DFT results

NbZnBiO$_{6}$ (P$\bar{4}$2$_{1}$m) by r2SCAN → E$_{form}$ -1.81 eV/atom
NiMg$_{2}$Lu (Cmcm) by r2SCAN → E$_{form}$ -0.24 eV/atom
ZrAgRbSeS$_{2}$ (Pnma) by r2SCAN → E$_{form}$ -1.37 eV/atom
Ge$_{2}$IrO$_{6}$ (Cmmm) by r2SCAN → E$_{form}$ -1.47 eV/atom
Co$_{2}$Fe$_{2}$BAs$_{2}$ (I4/m) by r2SCAN → E$_{form}$ -0.05 eV/atom
Al$_{6}$BeNb$_{14}$C$_{7}$ (P6$_{3}$/m) by r2SCAN → E$_{form}$ -0.55 eV/atom
ZnSnP2 (Pmc21) by r2SCAN → E$_{form}$ -0.26 eV/atom [measured: ZnSnP2 (I-42d): formation enthalpy -86.6 kJ/mol]
Re$_{5}$B$_{6}$ (P6$_{3}$/mmc) by r2SCAN → E$_{form}$ -0.36 eV/atom
antiperovskite Nd3SnN by r2SCAN → E$_{form}$ -1.11 eV/atom
Bi$_{3}$Ba$_{8}$SbSe$_{2}$ (C2) by r2SCAN → E$_{form}$ -1.54 eV/atom
Al$_{3}$CaBO$_{7}$ (P$\bar{1}$) by HSE06 → E$_{form}$ -3.02 eV/atom
Ca4SiN4 (P-1) by r2SCAN → E$_{form}$ -1.24 eV/atom
ZnMgLi$_{2}$P$_{2}$ (I$\bar{4}$2d) by r2SCAN+rVV10 → E$_{form}$ -0.75 eV/atom
Nb$_{7}$IrBa$_{8}$K$_{8}$S$_{32}$ (Pm) by r2SCAN → E$_{form}$ -1.60 eV/atom
2H-WS$_{2}$ by vdW-DF3-opt2 → E$_{form}$ -0.90 eV/atom [measured: formation enthalpy -62 kcal/mol (298 K)]
Rh5Zn2In5 (Pmn21) by r2SCAN+rVV10 → E$_{form}$ -0.40 eV/atom
Mn15Ge5C4 (P4/m) by r2SCAN → E$_{form}$ -0.11 eV/atom
PrIr3B (Cm) by PBEsol → E$_{form}$ -0.57 eV/atom
Mg3(AsO4)2 (P4332) by HSE06 → E$_{form}$ -2.08 eV/atom [measured: Mg3(AsO4)2 (phase not stated): formation enthalpy -712.6 kcal/mol (single crystal)]
Cu3Sb (P63/mmc) by r2SCAN → E$_{form}$ 0.09 eV/atom [measured: Cu3Sb (phase not stated): formation enthalpy -2.5 kcal/mol, or -0.0271 eV/atom (298 K)]
SnZr$_{4}$B$_{2}$N$_{2}$ (P3m1) by r2SCAN → E$_{form}$ -1.34 eV/atom
Zr$_{5}$CN$_{4}$ (R$\bar{3}$m) by r2SCAN → E$_{form}$ -1.77 eV/atom
NaAlS2 (R-3m) by r2SCAN+rVV10 → E$_{form}$ -1.41 eV/atom
AlNbScLi (F$\bar{4}$3m) by r2SCAN → E$_{form}$ 0.00 eV/atom